First-principles data

At the r2SCAN level, Mo substituting for Si at the coincidence interface of Si-terminated CoSi2(111) with Ru(0001) (most stable site, one solute atom per 0.86 nm², matched at 7:13 surface cells, rotated by 5.2°, Ru strained by 2% and 2%) (remark: an idealized interface, with no sites tried inside the Ru) shows a nearest Co neighbor distance of the Mo solute of 2.31 Å, a nearest Si neighbor distance of the Mo solute of 2.66 Å, a Bader charge on the Mo solute atom of 0.79 e and a Mo solute Voronoi volume of 14.1 Å³.